Calculated properties

Formula, Symmetry, Case, Theory, Remark, Result
WCo2Ni, -, "(100) film, about 9 Å thick ({110} on the underlying tetragonal axes), with Fe for the outermost Co", r2SCAN meta-GGA, -, electronic density of states near the Fermi level (within about 0.2 eV) 0.903 states/eV per atom; near-EF spin polarization -41.69 %; maximum atom-resolved spin moment 2.746 μ_B
Cu8 Hf1 In3, "P3m1, #156", "V_In^{×} center (next to 12 Cu and 4 In), pure-element reservoirs, 36-atom supercell", TM, doubtful: it includes the strain energy of another functional's geometry, energy of formation 1.15 eV
CsMoO3, P21/m, -, r2SCAN meta-GGA, -, E_form -2.20 eV per atom
cesium strontium bromide, "R3c, #161", "(11-20) surface plane, 4.2 Å slab", GGA-PBEsol, -, mean nearest-neighbour distance 3.031 Å; distance between the top and bottom atomic planes of the slab 2.716 Å; shortest interatomic contact 2.878 Å
Ba4 Sb3, "I-43d, #220", "Sb_i^{×} center, supercell size: 28 atoms, chemical potential limit: Ba-rich", optB88-vdW, doubtful: it includes the strain energy of another functional's geometry, energy of formation 2.70 eV
Ca2 Pd2 Zn1, "C2/m, #12", -, GGA-PBEsol, -, electronic density of states near the Fermi level (within about 0.4 eV) 0.403 states/eV per atom
Pb4 S1 Sn2 Te5, "P3m1, #156", "Bi_Te center (site 3 of 5), 1-in-20 replacement", HSE06 hybrid DFT, -, calculated widest DOS gap near the Fermi level EF 0.598 eV; calculated energy gap between occupied and unoccupied states 0.000 eV
Al2 Ir3 Mo1, "P4/mmm, #123", "(110) surface plane, 10.2 Å slab", DFT-LDA, -, electronic density of states near the Fermi level (within about 0.2 eV) 0.654 states/eV per atom
SRO, "I4/mcm, #140", -, r2SCAN meta-GGA, -, lattice constant a 5.520 Å; length of lattice vector c 7.961 Å
S1 Se1 W1, "P-6m2, #187", "Mo_W center (next to 6 S), 1-in-8 replacement", PET-OMat-S+D3(BJ) (machine-learned potential), -, substitutional energy -0.19 eV
P1 Si1 Ta1, "P4/nmm, #129", -, PET-OMat-S (machine-learned potential), -, E_form -0.62 eV per atom
Cu1 Pd1 Zn2, "Fm-3m, #225", -, DFT-LDA, -, electronic density of states near the Fermi level (within about 0.4 eV) 0.312 states/eV per atom